Computed values

## Cu3Au(111)/C(001) (diamond type) interface
r2SCAN+rVV10 results
remark: this method failed its lab check
reversible work per unit area to separate the interface into two free surfaces: 2.38 J m⁻²
adhesion work (no more than twice the surface energy of the metal): 2.38 J m⁻²
equilibrium wetting angle θeq: 63 degrees

## interface of CdSe with Hg0.625Cd0.375S0.8125Te0.1875, strained to GaSb (001)
HSE06 with spin–orbit coupling results
conduction band offset ΔEc (positive if lower in CdSe): -0.543 eV
valence band offset ΔEv (positive if lower in Hg0.625Cd0.375S0.8125Te0.1875): -0.270 eV
theoretical bandgap of CdSe: 1.388 eV
theoretical bandgap of Hg0.625Cd0.375S0.8125Te0.1875: 0.575 eV

## Fm-3m TaN(100) on I4/mmm Ca4As2O(001)
r2SCAN+rVV10 with HSE06 band edges results
remark: this method failed a lab check: a barrier's change between two metals on one substrate
Schottky barrier height for electrons: 0.30 eV
Schottky barrier height for holes: 1.56 eV

## interface of GaAs0.5P0.5 with GaAs, strained to GaAs (001)
HSE06 with spin–orbit coupling results
conduction band offset ΔEc (positive if lower in GaAs0.5P0.5): -0.287 eV
valence band offset ΔEv (positive if lower in GaAs): -0.143 eV
theoretical bandgap of GaAs0.5P0.5: 1.734 eV
theoretical bandgap of GaAs: 1.304 eV

## LaBi(100) [Fm-3m]/Mg2SiO4(100) [Pnma] interface
r2SCAN+rVV10 results
remark: this method failed a lab check: work of separation
work per unit area to separate the interface into two free surfaces: 1.08 J m⁻²

## Zn2SnO4(100) [Imma] [spinel (110)]/CdZnTe2(100) [P-4m2] [zincblende (110)] stack
r2SCAN+rVV10 with HSE06 band edges results
valence band offset ΔEv (positive if lower in CdZnTe2): -2.17 eV
conduction band offset ΔEc (positive if lower in CdZnTe2): -0.88 eV

## Rh(111)/orthorhombic perovskite-type SrSnO3(001) interface
r2SCAN+rVV10 results
remark: the interface didn't stay intact; this method failed a lab check: a work of adhesion's change between two substrates
reversible work per unit area to separate the interface into two free surfaces: 1.93 J m⁻²
adhesion work (no more than twice the surface energy of the metal): 1.93 J m⁻²
equilibrium wetting angle θeq: 106 degrees

## Pna21 CdP2(100) on Fdd2 PtF4(110)
r2SCAN+rVV10 results
work per unit area to separate the interface into two free surfaces: 1.40 J m⁻²
shortest nearest-neighbor distance across the interface: 2.21 Å
interface dipole (ID): -3.52 eV

## HfO2 covered by crystalline Nb3Mo, with 4.5 O/nm² at the interface
r2SCAN meta-GGA results
remark: a learned potential made the glass; this method failed its lab check
EWF: 4.048 eV

## Zr2Si/Si(111), with S segregated at the interface
r2SCAN with HSE06 band edges results
remark: this method failed its lab check
Schottky barrier height for electrons: 0.43 eV
Schottky barrier height for holes: 0.69 eV

## Al3Sc(111)/orthorhombic perovskite-type SrHfO3(001) interface
r2SCAN+rVV10 results
remark: this method failed a lab check: a work of adhesion's change between two substrates
reversible work per unit area to separate the interface into two free surfaces: 1.33 J m⁻²
adhesion work (no more than twice the surface energy of the metal): 1.33 J m⁻²
equilibrium wetting angle θeq: 97 degrees

## NbSb2(20-1) [C2/m]/Y2C(0001) [R-3m] interface
r2SCAN+rVV10 results
work per unit area to separate the interface into two free surfaces: 2.59 J m⁻²
shortest nearest-neighbor distance across the interface: 2.96 Å
work function of NbSb2 minus that of Y2C: 0.85 eV

## Pt(111)/rock salt-type BaO(001) interface
r2SCAN+rVV10 with HSE06 band edges results
Schottky barrier height for electrons: 2.07 eV

## Hf(0001) [P63/mmc]/WO3(001) [P4/nmm] interface
r2SCAN+rVV10 results
shortest nearest-neighbor distance across the interface: 1.99 Å
interface dipole (ID): -1.27 eV

## Si0.125Ge0.875/Si0.25Ge0.71875Sn0.03125 on Ge(001)
HSE06 with spin–orbit coupling results
conduction band offset ΔEc (positive if lower in Si0.125Ge0.875): -0.046 eV
valence band offset ΔEv (positive if lower in Si0.25Ge0.71875Sn0.03125): 0.044 eV
theoretical bandgap of Si0.125Ge0.875: 0.811 eV
theoretical bandgap of Si0.25Ge0.71875Sn0.03125: 0.809 eV

## Zr(0001) [P63/mmc]/YGa2(10-11) [P6/mmm] interface
r2SCAN+rVV10 results
work per unit area to separate the interface into two free surfaces: 2.95 J m⁻²
shortest nearest-neighbor distance across the interface: 2.80 Å
work function of Zr minus that of YGa2: 0.24 eV